First-principles data

| crystal | symmetry | functional | bulk modulus B [GPa] |
|---|---|---|---|
| ordered InP0.25As0.5Sb0.25 | Aem2 | PET-OMat-S+D3(BJ) (machine-learned potential) | 51 |